First-principles data

CaZnBr2 [R-3m, No. 166] (with the lattice vectors of CaHgBr2) was studied in G0W0+BSE, where its binding energy of the lowest direct exciton equals 0.911 eV and its refractive index at 589 nm with excitons equals 1.959.
strontium metatantalate [C2/m, No. 12] was studied in HSE06+BSE, where its binding energy of the lowest direct exciton equals 1.069 eV, its energy of the lowest bright exciton equals 4.889 eV and its refractive index at 589 nm with excitons equals 2.025.
Within HSE06+BSE, K2PbZnF6 [Fm-3m, No. 225] is found to have a binding energy of the lowest direct exciton of 1.239 eV, an energy of the lowest bright exciton of 4.919 eV and a refractive index at 589 nm with excitons of 1.698.
HfZrSi2O8 [I-4, No. 82] ((001) plane strained biaxially by +1.2%) was studied in HSE06+BSE, where its binding energy of the lowest direct exciton equals 0.926 eV, its energy of the lowest bright exciton equals 5.246 eV and its refractive index at 589 nm with excitons equals 2.095.